DFT results

1. In2Si2O7 (C2/m), interstitial Si: HSE06 (remark: further charges may be stable) ε(2+/4+) − E$_v$ 2.68 eV, E$_c$ − ε(2+/4+) 2.03 eV, ε(0/2+) − E$_v$ 3.91 eV, E$_c$ − ε(0/2+) 0.80 eV
2. C-type Y$_2$O$_3$, complex formed by Al replacing Y and Ge replacing Y: PBE0 (remark: some electrons of Al_Y–Ge_Y(-3) may be the host's own) ε(3-/-) − E$_v$ 5.68 eV
3. MgCuAs (P4/nmm), Cu vacancy: r2SCAN with HSE06 band edges (remark: Its formation energy is below zero at every Fermi level, so either the crystal takes up this defect in bulk, or a competing phase that would limit it isn't listed) ε(-/0) − E$_v$ 0.01 eV, E$_c$ − ε(-/0) 0.22 eV
4. wurtzite GaN (P6$_3$mc), complex formed by P replacing N and P replacing N: HSE06 ε(0/2+) − E$_v$ 0.84 eV, E$_c$ − ε(0/2+) 2.36 eV